Simulation summary

MgMnIn₄Se₈ [R3m, no. 160] by DFT-PBEsol (remark: doubtful) -> electronic DOS in a window of about ±0.4 eV centered on the Fermi energy 0.163 states/eV per atom
MgLaAgSi₂(100) surface [I-4m2, no. 119], 6.4-Å-thick slab by PET-OMAD-S (machine-learned potential) -> E_surf 1.17 J m-2
PdAu₂Al₆(100) surface [Immm, no. 71], 8.5-Å-thick slab by hybrid DFT (HSE06) -> work function 4.40 eV
NaGdCoWO₆ [P2₁, no. 4], lithium dopant on a cobalt site, 1/4 substitution by DFT-PBEsol -> electronic DOS in a window of about ±0.4 eV centered on the Fermi energy 0.310 states/eV per atom, DOS spin polarization near E_F -81.72 %, net spin magnetic moment per cell 38 μB, maximum local spin moment 6.867 μB
In₄Ga₄S₃Se₅ [P3m1, no. 156], neutral antisite sulfur on the selenium sublattice (site 1 of 5), 48-site supercell, all Δμ = 0 relative to the elemental phases by N12 (remark: doubtful: it includes the strain energy of another functional's geometry) -> energy of formation -0.14 eV
CuGa₃As₂Se₂ [P-4m2, no. 115] by GAM -> calculated maximum gap around the Fermi energy 0.214 eV, calculated electronic gap between occupied and empty levels 0.214 eV
ScPoBr [Pmmn, no. 59] by r2SCAN+D3(BJ)-ATM -> average volume per atom 31.9 Å³ per atom
NaIrS₂(10-10) surface [P-3m1, no. 164], 12.6-Å-thick slab by DFT-PBEsol -> ionization potential 4.52 eV
MnGaGe [P4/nmm, no. 129] by DFT (LDA) -> electronic DOS in a window of about ±0.4 eV centered on the Fermi energy 0.719 states/eV per atom, DOS spin polarization near E_F -20.77 %, maximum local spin moment 2.140 μB; vs measured: ordered moment 1.66 μB (Cu2Sb type, for Mn, M(I) site)
TiSnPtS₆ [R3, no. 146] by HSE06+D3 -> calculated direct band gap 1.838 eV
NaTaBr6 [C2/m], sheet, 1 layer by rVV10 -> m_h* (harmonic average over directions) 1.953 m0
MoInO4 [I41md] by DFT (r2SCAN) -> electronic DOS in a window of about ±0.4 eV centered on the Fermi energy 0.280 states/eV per atom, DOS spin polarization near E_F 93.16 %, maximum local spin moment 0.927 μB
Hf₂InN [R3m, no. 160] by DFT-PBEsol -> average volume per atom 16.4 Å³ per atom
TaPdZn2 [P4/mmm] by DFT-PBEsol (remark: without LO-TO splitting) -> highest optical phonon frequency at Γ 222 cm^-1
In4P3As [P-4m2], neutral As vacancy, 32-atom cell, from the pure elements by hybrid DFT (HSE06) (remark: doubtful: it includes the strain energy of another functional's geometry) -> energy of formation 3.10 eV
TiCuAl₄ [I4/mmm, no. 139], hafnium dopant on a titanium site, 1/4 substitution by mBEEF -> electronic DOS in a window of about ±0.4 eV centered on the Fermi energy 0.714 states/eV per atom
B₅P₂AsBi₂ [P1, no. 1] by HLE16 -> calculated energy gap 1.10 eV
Sc4Y4As4Bi3Sb [R3m] by SCAN+rVV10 (remark: doubtful: it includes the strain energy of another functional's geometry) -> formation energy from the elements -1.31 eV per atom
W₃MoSe₅Te₃ [P1, no. 1], neutral vacant selenium site (site 2 of 5), 24-site supercell, all Δμ = 0 relative to the elemental phases by rVV10 (remark: doubtful: it relaxed to a cell whose proportions differ from the given one's by over 8%) -> energy of formation 2.98 eV
Sc₅Si₂Te₂, slab model of the (001) surface, ≈11-Å-thick layer, indices in the ordered crystal's lattice basis by DFT-PBEsol -> cell length a 7.222 angstrom, cell length b 14.18 angstrom, average nearest-neighbor distance 2.699 angstrom, thickness between the outermost atoms 9.317 angstrom
Y₂SSeH₂(11-20) surface [P-3m1, no. 164], 3.8-Å-thick slab by DFT (r2SCAN) -> E_surf 0.80 J m-2
Hf₃Zn₂In(110) surface [P4/mmm, no. 123], 8.5-Å-thick slab by DFT (r2SCAN) -> E_surf 1.65 J m-2
Cd₃Zn₂SeTe₄ [R3m, no. 160] by DFT-PBEsol -> formation energy from the elements -0.41 eV per atom
Ti2Ta2Pt4Al3Cu5 [Fmm2] by DFT-PBEsol -> average volume per atom 14.3 Å³ per atom
Cd5HgS2Se4 [P3] by DFT (r2SCAN) -> cell length a 7.418 angstrom, c 6.992 angstrom
Ir₅Al [Cmmm, no. 65], iron dopant on an iridium site (site 1 of 3), 1/30 substitution by DFT-PBEsol -> electronic DOS in a window of about ±0.4 eV centered on the Fermi energy 0.902 states/eV per atom, DOS spin polarization near E_F -2.01 %, net spin magnetic moment per cell 2.295 μB, maximum local spin moment 2.410 μB
InGa4Sb5 [Imm2], (100) surface, 8.8 Å film by HLE16 -> ionization potential 5.77 eV
HfTa₃C₂As₂(11-20) surface [P3m1, no. 156], 5.0-Å-thick slab by hybrid DFT (HSE06) (remark: doubtful: it includes the strain energy of another functional's geometry) -> E_surf 2.45 J m-2
NbW₄S₈Se₂ [Cm, no. 8], 2D sheet, 1-layer slab by DFT (LDA) -> work function 5.87 eV
Ta4V2C3 [P3m1], Hf substituting for Ta (site 3 of 4), 1 in 16 by DFT (r2SCAN) -> substitution energy 0.11 eV
BiInSb2Se6 [Cm] by MACE-MPA-0+D3(BJ) (machine-learned potential) -> average volume per atom 26.4 Å³ per atom
UPTe [I4/mmm, no. 139], neutral antisite phosphorus on the tellurium sublattice, 30-atom simulation cell by rVV10 -> electronic DOS in a window of about ±0.4 eV centered on the Fermi energy 1.738 states/eV per atom, DOS spin polarization near E_F 63.82 %, net spin magnetic moment per cell 15.1 μB, maximum local spin moment 1.405 μB